Task: estimate the PBE result for ordered HfSi1.5Ge0.5C2 [R3m] (+1.5% biaxial strain in the (0001) plane).
Answer: electronic density of states near the Fermi level (within about 0.2 eV) 0.168 states/eV per atom

Q: What does r²SCAN give for GaBN2 [R3m] (at 20 GPa)?
A: The m_e* is 0.43 m_0.

Task: estimate the PBE result for hcp copper [P63/mmc] (+1.2% biaxial strain in the (11-20) plane).
Answer: softest optical mode frequency at q = 0 (negative if unstable) 102.8 1/cm

Task: estimate the vdW-DF-C09 result for LiFeNbO4 [Imma] (+4.5% shear strain between [100] and [010]).
Answer: largest atomic spin magnetic moment 3.580 μB

Q: What does PBEsol give for TiSiC2 [P63mc]?
A: The m_e* is 0.35 m_0.

Q: What does rev-vdW-DF2 give for Ga3B3N4As2 [P3m1] (on the lattice of Ga3B3N4P2)?
A: The electronic density of states near the Fermi level (within about 0.4 eV) is 0.317 states/eV per atom.

Q: What does PW91 give for NaCl-type scandium monosulphide?
A: The electronic density of states near the Fermi level (within about 0.2 eV) is 0.541 states/eV per atom and the ⟨v_F⟩ is 7.179 10⁵ m/s.

Q: What does PBEsol give for YScGaN3 [I4mm] (on the lattice of YScInN3)?
A: The softest optical mode frequency at q = 0 (negative if unstable) is -223.3 1/cm.

Q: What does r²SCAN give for InGaP2 [P-4m2]?
A: The bulk modulus B_0 is 78 GPa.

Q: What does PBEsol give for InAlSn4N2 [P-6m2]?
A: The calculated E_gap is 0.00 eV.

Task: estimate the PBEsol result for ordered Mg0.375Zn0.625O [P3m1].
Answer: volume per atom 11.9 Å3/atom

Task: estimate the PBEsol+U result for ZnSnCSe [I212121] (-0.75% uniaxial strain along [010]).
Answer: volume per atom 18.7 Å3/atom

Task: estimate the LDA result for ordered PbSn2Se1.5Te1.5 [P2/m] (-3.6% biaxial strain in the (001) plane).
Answer: calculated E_gap 0.00 eV

Q: What does r²SCAN give for LiScO2 (lithium scandium oxide) [P63/mmc]?
A: The reciprocal of the direction-averaged inverse hole effective mass is 1.178 m_0.

Q: What does B3LYP give for Cd3SeTe2 [I-4m2]?
A: The calculated E_gap is 1.68 eV.

Q: What does EAM (force field) give for Fe4Ni [Fmmm] (-1% biaxial strain in the (001) plane)?
A: The ΔE vs. the undeformed cell is 2.360 meV atom⁻¹ and the average in-plane stress (tensile positive) is -3.311 GPa.